First-principles data

With HSE06, we obtain for a Sb-on-Se substitution (SbSe) in alpha-arsenic triselenide (on the 4e site with 2 As neighbours at a mean 2.45 Å) (remark: not checked against measurements) a transition level above valence band (+1/0) of 0.56 eV, a transition level below conduction band (+1/0) of 1.50 eV, a transition level above valence band (0/-1) of 1.08 eV and a transition level below conduction band (0/-1) of 0.98 eV.
Calculations on a Pt-on-B substitution (PtB) in hexagonal boron nitride with HSE06 (remark: spin-orbit coupling matters here, and is left out; less sure for a partly filled d or f shell; the host's gap may be too narrow) yield a transition level above valence band (-2/-3) of 5.01 eV and a transition level below conduction band (-2/-3) of 0.51 eV.
Calculations on interstitial As in alpha-Al2O3 in R-3c with HSE06 (remark: a lower state may be missing; the guest may have taken a host atom's site; an unsure finite-size correction; the host's gap may be too narrow; this method missed its lab check) yield a transition level above valence band (+5/+3) of 1.92 eV and a transition level below conduction band (+5/+3) of 6.19 eV.
With HSE06, we obtain for interstitial Ag in ZnInGaO4 in R3m (remark: a lower state may be missing; less sure for a partly filled d or f shell; the host's gap may be too narrow; this method missed its lab check) a transition level above valence band (+2/+1) of 0.63 eV and a transition level below conduction band (+2/+1) of 2.41 eV.
Calculations on an extra Mo atom in amorphous Ga2O3 (mean over cells' lowest sites) with DD-PBE0 on r2SCAN geometries (remark: not checked against measurements; a learned potential made the glass; an electronic state is unsure) yield a transition level above valence band (+4/+3) of 2.60 eV.
With HSE06, we obtain for P on S's site beside a vacancy of S in the same plane in free-standing monolayer 2H-WS2 (remark: such values missed their lab check) a transition level above valence band (+1/0) of -0.25 eV, a transition level below conduction band (+1/0) of 2.61 eV, a transition level relative to the vacuum level (+1/0) of -6.37 eV, a transition level above valence band (0/-1) of 0.74 eV, a transition level below conduction band (0/-1) of 1.63 eV and a transition level relative to the vacuum level (0/-1) of -5.38 eV.
Calculations on an As-on-Mo substitution (AsMo) in 2H-molybdenum disulfide with DD-RSH-CAM (remark: a charge may not be stable; this method missed its lab check) yield a transition level above valence band (-1/-2) of 1.41 eV and a transition level below conduction band (-1/-2) of 0.06 eV.
Calculations on interstitial F in GeAsSe in Pnna with DD-RSH-CAM (remark: a lower state may be missing; this method missed its lab check) yield a transition level above valence band (+1/-1) of 1.24 eV and a transition level below conduction band (+1/-1) of 1.24 eV.
Calculations on interstitial Zn in beta-Si3N4 in P63/m with DD-RSH-CAM (remark: a lower state may be missing; this method missed its lab check) yield a transition level above valence band (+2/+1) of 3.29 eV, a transition level below conduction band (+2/+1) of 3.59 eV, a transition level above valence band (+1/0) of 3.90 eV, a transition level below conduction band (+1/0) of 2.98 eV, a transition level above valence band (0/-2) of 5.90 eV and a transition level below conduction band (0/-2) of 0.98 eV.
Calculations on a B-on-Si substitution (BSi) in low quartz (silica) (net spin 2 μB at charge +1 and 1 μB at charge 0, in a metastable form at charge +1) with HSE06 (remark: the same atoms are lower as another defect) yield a transition level above valence band (+1/0) of 0.09 eV and a transition level below conduction band (+1/0) of 7.74 eV.
With r2SCAN, we obtain for an extra Ru atom in methyl-doped organosilicate glass (SiCOH) at one CH3 to three Si (mean over cells' lowest sites) (remark: not checked against measurements; the glass is a bond-switching model) a transition level above valence band (+2/+1) of 1.14 eV, a transition level above valence band (+1/0) of 2.51 eV and a transition level above valence band (0/-1) of 4.97 eV.
With rev-vdW-DF2, we obtain for Mo_Se in free-standing monolayer Janus 2H-MoSSe (remark: such values missed their lab check) a transition level above valence band (+1/0) of 0.42 eV, a transition level below conduction band (+1/0) of 1.20 eV, a transition level relative to the vacuum level (+1/0) of -5.44 eV, a transition level above valence band (0/-1) of 1.42 eV, a transition level below conduction band (0/-1) of 0.19 eV and a transition level relative to the vacuum level (0/-1) of -4.44 eV.
Calculations on Ge on Ga's site next to interstitial H in wurtzite GaN in P63mc (in its lowest form at each charge) with HSE06 (remark: the pair may not be bound; not checked against measurements) yield a transition level above valence band (+2/0) of 2.27 eV, a pressure coefficient of the transition level's height above the valence band (+2/0) of -16 meV/GPa and a pressure coefficient of the transition level's depth below the conduction band (+2/0) of 54 meV/GPa.
Calculations on a Gd-on-C substitution (GdC) in 4H-silicon carbide (on the 2a site with 4 Si neighbours at a mean 1.89 Å) with DD-RSH-CAM (remark: a charge may not be stable; an unsure finite-size correction; this method missed its lab check; 4f levels left out) yield a transition level above valence band (+5/+4) of 0.16 eV and a transition level below conduction band (+5/+4) of 3.18 eV.
Calculations on Au on Sn's site in alpha-SnO in P4/nmm with DD-RSH-CAM (remark: an unsure finite-size correction; spin-orbit coupling matters here, and is left out; less sure for a partly filled d or f shell; a charge may not be stable; the host's gap may be too wide; a less sure level; this method missed its lab check) yield a transition level above valence band (-1/-2) of 0.49 eV and a transition level below conduction band (-1/-2) of 0.01 eV.
Calculations on a vacancy of O next to a vacancy of O in MgO in Fm-3m (in its lowest form at each charge) with HSE06 (remark: the pair may not be bound; a doubtful electronic state; not checked against measurements) yield a transition level above valence band (+2/+1) of 3.29 eV, a pressure coefficient of the transition level's height above the valence band (+2/+1) of -15 meV/GPa and a pressure coefficient of the transition level's depth below the conduction band (+2/+1) of 79 meV/GPa.
With DD-RSH-CAM, we obtain for a Ti-on-In substitution (TiIn) in zinc-blende indium antimonide in F-43m, no. 216 (remark: an unsure finite-size correction; spin-orbit coupling matters here, and is left out; less sure for a partly filled d or f shell; a charge may not be stable; this method missed its lab check) a transition level above valence band (0/-1) of 0.41 eV and a transition level below conduction band (0/-1) of 0.03 eV.
With rev-vdW-DF2, we obtain for Sb substitutional at the Mo site of freestanding single-layer 2H-MoTe2 (remark: such values missed their lab check) a transition level above valence band (+2/+1) of -0.60 eV, a transition level below conduction band (+2/+1) of 1.71 eV, a transition level relative to the vacuum level (+2/+1) of -5.68 eV, a transition level above valence band (+1/0) of 0.01 eV, a transition level below conduction band (+1/0) of 1.10 eV and a transition level relative to the vacuum level (+1/0) of -5.07 eV.
Calculations on a single Al impurity atom in H-free SiOC glass with 9% C (mean over cells' lowest sites) with PBEsol on r2SCAN geometries (remark: not checked against measurements; the glass is a bond-switching model) yield a transition level above valence band (+3/+1) of 1.20 eV and a transition level above valence band (+1/0) of 2.74 eV.
Calculations on a Ga-on-Ta substitution (GaTa) in orthorhombic tantalum(V) nitride (on the 8f site with 6 N neighbours at a mean 2.09 Å) with HSE06 yield a transition level above valence band (+2/+1) of 0.97 eV and a transition level below conduction band (+2/+1) of 1.30 eV.
With HISS, we obtain for a Ru-on-Hf substitution (RuHf) in monoclinic hafnium oxide (net spin 1 μB at charge -1 and 0 μB at charge -2) (remark: this method missed its lab check) a transition level above valence band (-1/-2) of 4.72 eV and a transition level below conduction band (-1/-2) of 1.86 eV.
With r2SCAN+rVV10 + SOC, we obtain for Ni substitutional at the W site of freestanding single-layer 2H-WSe2 (remark: such values missed their lab check) a transition level above valence band (+1/0) of -0.13 eV, a transition level below conduction band (+1/0) of 1.55 eV, a transition level relative to the vacuum level (+1/0) of -5.22 eV, a transition level above valence band (0/-1) of 0.88 eV, a transition level below conduction band (0/-1) of 0.53 eV and a transition level relative to the vacuum level (0/-1) of -4.21 eV.
Calculations on a B-on-Se substitution (BSe) in cristobalite-like germanium diselenide in I-42d, no. 122 with r2SCAN+rVV10 with HSE06 band edges yield a transition level above valence band (-1/-3) of 1.88 eV and a transition level below conduction band (-1/-3) of 0.50 eV.
With HSE06, we obtain for interstitial Mo (Mo_i) in α-gallium oxide (remark: a lower state may be missing; less sure for a partly filled d or f shell; an unsure finite-size correction; the host's gap may be too narrow; the guest may have taken a host atom's site; this method missed its lab check) a transition level above valence band (+6/+5) of 1.29 eV and a transition level below conduction band (+6/+5) of 3.35 eV.